DFT results

Calculations on the reaction O-H* + HfCl4 → O-HfCl3* + HCl at a full inhibitor layer of aniline (bound by aniline → C6H6N* + H*; 1.4 per nm²), less one molecule per cell, on dried amorphous SiO2, with strained, exposed Si and 1.4 free OH per nm² (1.45 nm² cell, gas at 10 Pa) with transition-state theory on HSE06-D3(BJ)//r2SCAN+rVV10 (remark: not checked against measurements; one patch of a glass that a learned potential made; the slab has a lower form; with estimated vibrations) yield a common logarithm of the forward reaction rate coefficient (per second, from the adsorbed state) at 250 °C of 1.3. With optB88-vdW//rev-vdW-DF2, we obtain for the C2H6 adsorbate on the Al/Co-terminated CoAl(110) facet (remark: the same calculation in rev-vdW-DF2 missed its lab check on binding energies) a harmonic free energy of adsorption at 10 Pa and 200 °C of 0.67 eV, a harmonic free energy of adsorption at 10 Pa and 300 °C of 0.86 eV and a harmonic free energy of adsorption at 10 Pa and 400 °C of 1.04 eV. With harmonic transition-state theory on optB88-vdW//rev-vdW-DF2, we obtain for Br–Si bond cleavage in adsorbed SiBr on Mo(111), leaving Br* and Si* (remark: the same calculation in rev-vdW-DF2 missed its lab check on barriers; no saddle, as the path falls straight to the products; a reactant or product has no intact minimum) a log10 of the reverse rate coefficient in s⁻¹ per surface site at 300 °C, for unit coverages of the reacting species of 1.6. With transition-state theory on r2SCAN+rVV10, we obtain for the reaction HfCl4 → HfCl3* + Cl* at a full inhibitor layer of 1,3-diisopropylimidazol-2-ylidene (bound by IiPr → C9H15N2* + ½ H2; 1.3 per nm²) on bare W(110) (1.48 nm² cell, gas at 10 Pa) (remark: not checked against measurements; with estimated vibrations) an activation energy for reaction out of the adsorbed state from the Arrhenius equation at 250 °C of 0.07 eV, a base-10 logarithm of the Arrhenius A factor for reaction from the adsorbed precursor state in s⁻¹ at 250 °C of 13.1, a common logarithm of the forward reaction rate coefficient (per second, from the adsorbed state) at 250 °C of 12.4, a log10(k_rev/s⁻¹) at 250 °C of 10.1 and a log10 of the site-normalised forward rate (s⁻¹) at 250 °C, reverse step neglected of 4.1. With scalar-relativistic CCSD(T), we obtain for an isolated pair of neutral Nb and Hf atoms (lowest electronic state found, spin-unrestricted) (remark: less sure, as one determinant describes the pair poorly; unlike r2SCAN's) a twice the total spin projection (2S_z) at 1.8 Å of 3. Calculations on Si-Si bond cleavage by aqueous HF in the Si(GeH3)(SiH3)(OH)-SiH3 cluster model of SiGe (microsolvated by 3 extra waters, 1 mol/L etchant, associative route) with ωB97M-V/C-PCM//B3LYP-D4 (remark: this method missed its lab check; the change with temperature is unreliable) yield a log10 of the Eyring rate constant per bond (s⁻¹) at 80 °C and 1 M etchant of -4.1. Calculations on the reaction O-H* + Si(OEt)4 → O-Si(OEt)3* + EtOH (first ligand exchange) on hydroxylated monoclinic HfO2(-111) with 2.3 terminal and 2.3 bridging OH/nm² (in-plane supercell area 1.31 nm²) with r2SCAN+rVV10 yield a zero-point energy correction to the activation energy from the adsorbed state of -0.10 eV, a zero-point vibrational contribution to the energy of the activated complex, relative to the separated reactants of -0.08 eV, a ZPE shift of the initial-state adsorption energy (before reaction) of 0.02 eV and a ΔZPE of reaction (separated reactants → separated products) of -0.04 eV. With rev-vdW-DF2, we obtain for Sb substituting for one Ni atom at a depth of 1.7 Å in Ni/Si-terminated NiSi(111) (unit cell with b < a < c, Sb leaves the site during geometry optimization) (remark: this method missed its lab check on pure metals; a host atom moved far off its site; metastable, as the impurity lies over 1 eV lower away from the site) an incorporation energy of Sb in place of Ni (Sb supplied by gaseous SbH3 minus 3/2 H2, removed atom added to the ferromagnetic Ni crystal) of 1.30 eV.